Computed values

Y₄SnSbN (#63) / r2SCAN+rVV10 / on-site magnetic moment m_Sn -0.04 μB / on-site magnetic moment m_Sb -0.03 μB
YS₂ (#14) / DFT-r2SCAN / formation energy from the elements -1.99 eV per atom
Ca₁₁Si₉As₁₆ (#1) / r2SCAN + spin-orbit coupling / spin-splitting energy ΔE (VB) 33 meV / spin-splitting energy ΔE (CB) 9 meV
K3LuP2 (Ibam) / r2SCAN+rVV10 / K 3p orbital occupancy per atom 6.0 / DOS-weighted average of E − E_VBM over occupied K 3p states -14.57 eV / Lu 5d orbital occupancy per atom 2.0 / Lu 4f orbital occupancy per atom 14 / DOS-weighted average of E − E_VBM over occupied Lu 4f states -3.96 eV / P 3p orbital occupancy per atom 4.4
V3Ru2 (P4/mmm) / DFT-r2SCAN / atomic volume 13.3 Å³/atom
Ac₂FeSbO₇ (#74) / r2SCAN+U / calculated smallest direct gap 2.64 eV / bandgap calculated with spin–orbit coupling (SOC) 2.40 eV
Mg₈Pd₂Au (#71) / DFT-r2SCAN / Drude plasma energy ħΩ_p 5.78 eV / Fermi velocity vF (rms) 8.55 ×10⁵ m/s / product of resistivity and mean free path 13.3 ×10⁻¹⁶ Ω m² / minimum plasma frequency 4.65 eV / ωp,max 6.58 eV / ρλ product along the best axis 11.0 ×10⁻¹⁶ Ω m²
Ce₃As₂N₂ (#12) / DFT-HSE06 / calculated Eg 0.68 eV
TlBi₂O₄Br (#123) / DFT-r2SCAN / modulus of rigidity 21.0 GPa / modulus of elasticity 57.4 GPa / Poisson ratio 0.37 / density ρ 9.08 g cm⁻³ / K 64.7 GPa / Ranganathan–Ostoja-Starzewski anisotropy index 12
Nb2Co3Ir3 (Pm) / DFT-r2SCAN / formation energy from the elements -0.38 eV per atom
Ta₄NiAs (#97) / DFT-r2SCAN / Ta 5d orbital occupancy per atom 4.1 / barycentre of the filled part of the Ta 5d band referenced to the Fermi energy -2.48 eV / Ni 3d orbital occupancy per atom 8.7 / barycentre of the filled part of the Ni 3d band referenced to the Fermi energy -2.70 eV / As 4s orbital occupancy per atom 1.4 / barycentre of the filled part of the As 4s band referenced to the Fermi energy -13.34 eV
BaNi₂Al₅ (#71) / DFT-r2SCAN / ρλ along the worst axis 24.9 ×10⁻¹⁶ Ω m²